Computed values

We ran rev-vdW-DF2 on H2* → 2 H* on Mo(110) (remark: it probably has a faster way to split) and found that its H–H distance at the transition state (breaking bond) is 1.02 Å, its absolute value of the transition-state imaginary frequency, frozen slab is 636 cm-1, its net Bader charge on the adsorbate in the activated complex is -0.30 e and its zero-point vibrational energy correction to the forward reaction barrier is -0.08 eV.